| compound | space group | system | theory | remark | surface energy per unit area [J/m²] |
|---|---|---|---|---|---|
| (110) Ti2V2Ir surface | I4/mmm, no. 139 | thickness t = 4.3 Å | DFT-r2SCAN | - | 2.4 |
| (010) KNaC2 surface | Pnma, no. 62 | thickness t = 8.2 Å | DFT-r2SCAN | - | 0.5 |
| (11-20) MgCd3Se3Te surface | P3m1, no. 156 | thickness t = 6.5 Å | DFT-PBEsol | - | 0.3 |
| (001) AgInSn3 surface | C2/m, no. 12 | thickness t = 11.6 Å | r2SCAN+SOC | doubtful: it includes the strain energy of another functional's geometry | 0.4 |
| (110) Zr4AuIn3 surface | P4/mmm, no. 123 | thickness t = 11.0 Å | DFT-PBEsol | - | 1.5 |
| BaIr4In6 | I-42m | (001) surface, 9.9 Å film | r2SCAN+SOC | doubtful: it includes the strain energy of another functional's geometry | 1.3 |
| (101) CuInSn surface | P4_2/mmc, no. 131 | thickness t = 10.9 Å | DFT-r2SCAN | - | 0.6 |
| (010) SrSbS2I surface | P2_1/m, no. 11 | thickness t = 10.5 Å | HISS | doubtful: it includes the strain energy of another functional's geometry | 0.2 |
| (001) Mo5Al3 surface | I4/mcm, no. 140 | thickness t = 4.4 Å | DFT-PBEsol | - | 2.4 |
| (100) WCrB surface | Immm, no. 71 | thickness t = 7.6 Å | HISS | doubtful: it includes the strain energy of another functional's geometry | 4.5 |
| (100) CaGa2Al2 surface | P4/nmm, no. 129 | thickness t = 4.3 Å | rVV10 | doubtful: it includes the strain energy of another functional's geometry | 0.8 |
| (110) BaCuSn surface | C2/m, no. 12 | thickness t = 8.3 Å | DFT-HSE06 | doubtful: it includes the strain energy of another functional's geometry | 0.7 |
| (010) Rb2CaZn2Se4 surface | C2/m, no. 12 | thickness t = 6.2 Å | HISS | doubtful: it includes the strain energy of another functional's geometry | 0.6 |
| (11-20) CsTlZn2Sb2 surface | P-3m1, no. 164 | thickness t = 11.3 Å | r2SCAN+SOC | doubtful: it includes the strain energy of another functional's geometry | 0.4 |
| (111) L12 Co3Pd surface | - | thickness t = 6.2 Å | DFT-PBEsol | - | 2.1 |
| (11-20) InAl2 surface | P-3m1, no. 164 | thickness t = 7.5 Å | PET-OMAD-S (machine-learned potential) | - | 0.6 |